HfIn2, thin (010)-oriented layer, thickness ≈ 14 Å, Sn substituted for the outermost In | GGA-PBEsol | density of states within about 0.2 eV of the Fermi level: 0.479 states/eV per atom
HfPt7 [I4/mmm] | GGA-PBEsol | density of states within about 0.2 eV of the Fermi level: 0.878 states/eV per atom | shear modulus (Hill average): 88.10 GPa | Young's modulus (Hill average): 238.1 GPa | elastic constant C11: 341.0 GPa | elastic constant C12: 240.8 GPa | elastic constant C13: 221.2 GPa
MgTiAu4 [P4/mmm] | r2SCAN+SOC | density of states within about 0.2 eV of the Fermi level: 0.551 states/eV per atom
SrAuP(100) slab [Immm], 6.4 Å slab | r2SCAN meta-GGA | density of states within about 0.2 eV of the Fermi level: 0.297 states/eV per atom
Ni3AuSn6(11-20) slab [R-3m], 4.3 Å slab | r2SCAN+rVV10 (remark: doubtful) | density of states within about 0.2 eV of the Fermi level: 0.510 states/eV per atom
Ni5In [Cmmm], (100) surface, 7.3 Å film | AM05 | density of states within about 0.2 eV of the Fermi level: 1.683 states/eV per atom | spin polarisation near the Fermi level: -55.05 % | largest spin moment on one atom: 0.441 μB
Zr2Co2Sn(110) slab [Cmmm], 14.9 Å slab | HSE06 hybrid DFT | density of states within about 0.2 eV of the Fermi level: 0.600 states/eV per atom
Ni4Si [I4/m] | mBEEF | density of states within about 0.2 eV of the Fermi level: 1.144 states/eV per atom
Ru2CuAl3 [P4/mmm], (101) surface, 11.4 Å film | AM05 | density of states within about 0.2 eV of the Fermi level: 0.449 states/eV per atom
Nb3Cr [Fm-3m], (110) surface, 11.2 Å film | r2SCAN meta-GGA | density of states within about 0.2 eV of the Fermi level: 1.179 states/eV per atom
Pd2AgSb(110) slab [Fm-3m], 4.6 Å slab | DFT-LDA | density of states within about 0.2 eV of the Fermi level: 0.505 states/eV per atom
Pt4Ag, thin (101)-oriented layer, ~10 Å slab cut parallel to the {531} planes of the cubic parent structure | DFT-LDA | density of states within about 0.2 eV of the Fermi level: 1.569 states/eV per atom
Hf2TiNbN4(11-20) slab [R3m], 4.7 Å slab | r2SCAN+D3(BJ) | density of states within about 0.2 eV of the Fermi level: 0.415 states/eV per atom
Y2SnN(11-20) slab [R-3m], 7.0 Å slab | mBEEF | density of states within about 0.2 eV of the Fermi level: 0.492 states/eV per atom
Y4Ru2Ag, thin (0001)-oriented layer, ~8 Å thick, indexed on the ordered crystal's axes | HSE06 hybrid DFT | density of states within about 0.2 eV of the Fermi level: 0.440 states/eV per atom
Zr2NbTe6 [C2/m], atomically thin sheet, thickness 1 layer | rVV10 | density of states within about 0.2 eV of the Fermi level: 0.573 states/eV per atom
La2PdNiCu(110) slab [P21/m], 14.1 Å slab | GGA-PBEsol | density of states within about 0.2 eV of the Fermi level: 0.734 states/eV per atom
Rh3Co7 [Amm2], (110) surface, 3.9 Å film | GGA-PBEsol | density of states within about 0.2 eV of the Fermi level: 1.183 states/eV per atom | spin polarisation near the Fermi level: -50.45 % | largest spin moment on one atom: 2.026 μB
WVO4(100) slab [P-421m], 9.4 Å slab | rMS-RPBEl | density of states within about 0.2 eV of the Fermi level: 0.253 states/eV per atom
Y3Sc2(11-20) slab [R-3m], 5.1 Å slab | GGA-PBEsol | density of states within about 0.2 eV of the Fermi level: 2.518 states/eV per atom
MgScZr2, thin (110)-oriented layer, thickness ≈ 9 Å, Zn substituted for the outermost Mg | vdW-DF2 | density of states within about 0.2 eV of the Fermi level: 1.358 states/eV per atom
ZrTiMn4, thin (10-10)-oriented layer, around 12 Å in thickness | r2SCAN meta-GGA | density of states within about 0.2 eV of the Fermi level: 1.087 states/eV per atom
CaCu4Zn2(101) slab [I4/mmm], 3.9 Å slab | WC (remark: doubtful: the k-mesh, or the interpolation on it, may be too coarse) | density of states within about 0.2 eV of the Fermi level: 0.323 states/eV per atom
Sc2FePt [P4/mmm], (110) surface, 11.2 Å film | r2SCAN+rVV10 | density of states within about 0.2 eV of the Fermi level: 0.649 states/eV per atom | spin polarisation near the Fermi level: -10.15 % | largest spin moment on one atom: 2.847 μB
Fe8Si(101) slab [I4/mmm], 9.3 Å slab | HSE06 hybrid DFT | density of states within about 0.2 eV of the Fermi level: 0.349 states/eV per atom | spin polarisation near the Fermi level: -33.39 % | largest spin moment on one atom: 3.143 μB
NiCu2Al(100) slab [I-4m2], 7.2 Å slab | WC (remark: doubtful) | density of states within about 0.2 eV of the Fermi level: 0.403 states/eV per atom
Pt3Te2(10-10) slab [R32], 7.8 Å slab | r2SCAN+SOC | density of states within about 0.2 eV of the Fermi level: 0.407 states/eV per atom
Pt5Al [P4/mmm] | LDA+SOC | density of states within about 0.2 eV of the Fermi level: 1.007 states/eV per atom
V3S2 [I4/mmm] | DFT-LDA | density of states within about 0.2 eV of the Fermi level: 0.702 states/eV per atom
CrPt(101) slab [P4/mmm], 6.5 Å slab | GGA-PBEsol (remark: not the ground state; doubtful) | density of states within about 0.2 eV of the Fermi level: 1.205 states/eV per atom | spin polarisation near the Fermi level: 8.28 % | largest spin moment on one atom: 2.433 μB
ZrSnSe4 [Pmn21], atomically thin sheet, 3-layer | vdW-DF-cx | density of states within about 0.2 eV of the Fermi level: 0.288 states/eV per atom
Rh4Co(11-20) slab [R-3m], 5.3 Å slab | r2SCAN meta-GGA | density of states within about 0.2 eV of the Fermi level: 1.149 states/eV per atom | spin polarisation near the Fermi level: -10.90 % | largest spin moment on one atom: 2.258 μB